{"formula": "LiMgBO3 (lithium magnesium borate)", "sg": "C2/c", "xc": "PBEsol", "mean distance from the Li site to its 8 nearest neighbours [Å]": 2.328}